Crystal & Case & Functional & Remark & Leaving-group distance d(Si–H_lg) at the attacked Si [Å] & d(Si–S) between the attacked atom and the S from the molecule [Å] & Distance between the S of the molecule and the transferred H [Å] & H–H distance between the leaving and transferred atoms [Å] \\
\hline
hydrogenated amorphous silicon carbide (SiC:H) with 42% H (modelled as Si40C44H60) & reaction Si-H + H2S → Si-SH + H2 of one molecule with one Si-H bond, at one 1.5 Å bond picked for a low transition state, with the attacked Si bonded to 1 H and 3 C, and the leaving H to 1 Si, with the molecule beside it, before it reacts & r2SCAN+rVV10 & the glass is a bond-switching model & 1.49 & 3.40 & 1.34 & 2.18 \\